Ni11Ge2Se4 (P4mm) (+2.4% biaxial strain in the (001) plane, other dimensions held) was studied in rev-vdW-DF2, where its mean nearest-neighbour (NN) spacing equals 2.396 Å, its d_min(Ni–first shell) equals 2.303 Å and its longest Ni bond length in the first coordination shell equals 2.625 Å.